Simulation summary

Crystal, System, Functional, Remark, Result
V_O+F near the interface of Al2O3 and As-terminated In0.5Ga0.5As(001), "a-Al2O3, 1.8 Å from interface 1 = upper As-terminated In0.5Ga0.5As(001) surface in contact with Al2O3", HSE06, one site in one model; not checked against measurements, "passivation reaction energy Er (products minus reactants) using F2 molecules as the reference, with the Fermi level halfway between the In0.5Ga0.5As band edges -5.20 eV; passivation reaction energy (negative if exothermic) from HF, releasing 1/2 H2, Fermi level at mid-gap of In0.5Ga0.5As -2.30 eV"
N vacancy plus F close to the interface between Si3N4 and a polar face of GaN, "3.9 Å deep in GaN, interface 1, Ga-face (0001) GaN/Si3N4", r²SCAN, one site in one model; not checked against measurements, "passivation reaction energy Er (products minus reactants) using F2 molecules as the reference, with the Fermi level halfway between the GaN band edges -4.30 eV; passivation reaction energy (negative if exothermic) from HF, releasing 1/2 H2, Fermi level at mid-gap of GaN -1.49 eV"
oxygen-vacancy–fluorine complex near the interface of m-HfO2(001) grown on a-SiO2, d = 5.9 Å from interface 1 into m-HfO2, HSE06, one site in one model; not checked against measurements, "passivation reaction energy (negative if exothermic) exchanging atoms with F2 molecules (Fermi level at mid-gap of monoclinic HfO2) -5.47 eV; passivation reaction energy (negative if exothermic) from HF, releasing 1/2 H2 (Fermi level at mid-gap of monoclinic HfO2) -2.57 eV"
"nitrogen dangling bond with three Ga neighbours plus an added F atom, near the interface of an Al2O3 on Al0.25Ga0.75N(0001) stack", "1.2 Å deep in Al0.25Ga0.75N, interface 2, N-face (000-1) Al0.25Ga0.75N/Al2O3", HSE06, "one site in one model; the site was built around H, so may be tight; a lower structure may be missing; the passivant doesn't stay bonded at the defect; the defect moves or rebonds away from this site; its depth differs with its charge; not checked against measurements", "passivation reaction energy Er (products minus reactants) using F2 molecules as the reference, with the Fermi level halfway between the Al0.25Ga0.75N band edges -2.09 eV; passivation reaction energy (negative if exothermic) from HF, releasing 1/2 H2, Fermi level at mid-gap of Al0.25Ga0.75N 0.81 eV"